Crystal	Space group	Method	Result
orthorhombic La5YAg6	Cmmm	r2SCAN	lanthanum 5d density of states at the Fermi energy per eV per lanthanum atom 1.12; lanthanum 4f density of states at the Fermi energy per eV per lanthanum atom 0.12; yttrium 4d density of states at the Fermi energy per eV per yttrium atom 0.80; silver 4d density of states at the Fermi energy per eV per silver atom 0.066
orthorhombic Sc5TiIr6	Immm	r2SCAN	scandium 3d density of states at the Fermi energy per eV per scandium atom 0.24; titanium 3d density of states at the Fermi energy per eV per titanium atom 0.81; iridium 5d density of states at the Fermi energy per eV per iridium atom 0.67
rhombohedral Y2NiZn16	R3m	r2SCAN	yttrium 4d density of states at the Fermi energy per eV per yttrium atom 1.02; nickel 3d density of states at the Fermi energy per eV per nickel atom 0.68; zinc 3d density of states at the Fermi energy per eV per zinc atom 0.009
tetragonal Y2Rh5SnB2	P4/mbm	r2SCAN	yttrium 4d density of states at the Fermi energy per eV per yttrium atom 0.15; rhodium 4d density of states at the Fermi energy per eV per rhodium atom 0.21; tin 5s density of states at the Fermi energy per eV per tin atom 0.036; tin 5p density of states at the Fermi energy per eV per tin atom 0.11; boron 2p density of states at the Fermi energy per eV per boron atom 0.12
Ca5Ga2	Ibam	r2SCAN	calcium 3d density of states at the Fermi energy per eV per calcium atom 0.12; gallium 4s density of states at the Fermi energy per eV per gallium atom 0.001; gallium 4p density of states at the Fermi energy per eV per gallium atom 0.38
LaAg2In	Fm-3m	r2SCAN	lanthanum 5d density of states at the Fermi energy per eV per lanthanum atom 0.67; lanthanum 4f density of states at the Fermi energy per eV per lanthanum atom 0.057; silver 4d density of states at the Fermi energy per eV per silver atom 0.041; indium 5s density of states at the Fermi energy per eV per indium atom 0.014; indium 5p density of states at the Fermi energy per eV per indium atom 0.46
tetragonal Zr5Al2Sb	I4/mcm	r2SCAN	zirconium 4d density of states at the Fermi energy per eV per zirconium atom 1.32; aluminum 3p density of states at the Fermi energy per eV per aluminum atom 0.30; antimony 5s density of states at the Fermi energy per eV per antimony atom 0.013; antimony 5p density of states at the Fermi energy per eV per antimony atom 0.077
monoclinic Y2Cu2P3	C2/m	r2SCAN	yttrium 4d density of states at the Fermi energy per eV per yttrium atom 0.067; copper 3d density of states at the Fermi energy per eV per copper atom 0.021; phosphorus 3p density of states at the Fermi energy per eV per phosphorus atom 0.039
Ba6PdPtAu	P-31c	r2SCAN	barium 5d density of states at the Fermi energy per eV per barium atom 0.56; palladium 4d density of states at the Fermi energy per eV per palladium atom 0.040; platinum 5d density of states at the Fermi energy per eV per platinum atom 0.047; gold 5d density of states at the Fermi energy per eV per gold atom 0.015
orthorhombic Rh2ZrSi	Cmcm	r2SCAN	rhodium 4d density of states at the Fermi energy per eV per rhodium atom 0.46; zirconium 4d density of states at the Fermi energy per eV per zirconium atom 0.60; silicon 3p density of states at the Fermi energy per eV per silicon atom 0.24
Y2Rh4Ga3Al	P-4m2	r2SCAN	yttrium 4d density of states at the Fermi energy per eV per yttrium atom 0.60; rhodium 4d density of states at the Fermi energy per eV per rhodium atom 0.35; gallium 4s density of states at the Fermi energy per eV per gallium atom 0.044; gallium 4p density of states at the Fermi energy per eV per gallium atom 0.37; aluminum 3p density of states at the Fermi energy per eV per aluminum atom 0.42
orthorhombic PdPt6Sb2	Immm	r2SCAN	palladium 4d density of states at the Fermi energy per eV per palladium atom 0.53; platinum 5d density of states at the Fermi energy per eV per platinum atom 0.50; antimony 5s density of states at the Fermi energy per eV per antimony atom 0.11; antimony 5p density of states at the Fermi energy per eV per antimony atom 0.30
monoclinic Mg3Ti3In2	Pm	r2SCAN	titanium 3d density of states at the Fermi energy per eV per titanium atom 0.89; indium 5s density of states at the Fermi energy per eV per indium atom 0.007; indium 5p density of states at the Fermi energy per eV per indium atom 0.22
hexagonal Pt2HfGa	P63/mmc	r2SCAN	platinum 5d density of states at the Fermi energy per eV per platinum atom 0.18; hafnium 5d density of states at the Fermi energy per eV per hafnium atom 0.60; gallium 4s density of states at the Fermi energy per eV per gallium atom 0.030; gallium 4p density of states at the Fermi energy per eV per gallium atom 0.45
tetragonal YCu4P3	P4/mmm	r2SCAN	yttrium 4d density of states at the Fermi energy per eV per yttrium atom 0.22; copper 3d density of states at the Fermi energy per eV per copper atom 0.065; phosphorus 3p density of states at the Fermi energy per eV per phosphorus atom 0.16
orthorhombic Cu14AuSn	Amm2	r2SCAN	copper 3d density of states at the Fermi energy per eV per copper atom 0.11; gold 5d density of states at the Fermi energy per eV per gold atom 0.097; tin 5s density of states at the Fermi energy per eV per tin atom 0.090; tin 5p density of states at the Fermi energy per eV per tin atom 0.50